Simulation summary

r²SCAN gives CuGaW2O8 [C2/c] (-2% biaxial strain in the (100) plane) a hole eff. mass (directional harmonic avg.) of 2.342 m0, an E(ε) − E(0) of 8.058 meV per atom and an avg. in-plane stress (+ = tension) of -5.760 GPa.

GGA-PBEsol gives Ga3Al2Sb5 [R3m] (remark: doubtful: the gap is so narrow that the bands may be inverted) a hole eff. mass (directional harmonic avg.) of 0.065 m0.

r²SCAN predicts that rock-salt PbSe [Fm-3m] (+0.8% biaxial strain in the (001) plane) has a hole eff. mass (directional harmonic avg.) of 0.143 m0, an E(ε) − E(0) of 1.532 meV per atom and an avg. in-plane stress (+ = tension) of 1.056 GPa. In experiments on unstrained PbSe (halite, Fm-3m), the hole mass is 0.34 m_e.

GFN1-xTB (tight binding) predicts that WSSe [P3m1] has a hole eff. mass (directional harmonic avg.) of 0.835 m0.

GFN1-xTB (tight binding) gives WMoS2Se2 [Pm] (-1.5% biaxial strain parallel to (001)) (remark: doubtful: it relaxed to a cell whose proportions differ from the given one's by over 8%) a hole eff. mass (directional harmonic avg.) of 0.912 m0, an E(ε) − E(0) of 5.006 meV per atom and an avg. in-plane stress (+ = tension) of -3.083 GPa.

r2SCAN+rVV10 predicts that PbMgS2 [P3m1] has a hole eff. mass (directional harmonic avg.) of 0.640 m0.

GGA-PBEsol gives ZnSiO3 [Cm] (+1% uniaxial strain along [001]) (remark: doubtful) a hole eff. mass (directional harmonic avg.) of 1.449 m0.

GGA-PBEsol predicts that Ga5P2As3 [R3m] (biaxially strained by -4.5% in the (0001) plane, cell otherwise fixed) has a hole eff. mass (directional harmonic avg.) of 0.179 m0, an E(ε) − E(0) of 59.47 meV per atom and an avg. in-plane stress (+ = tension) of -10.61 GPa.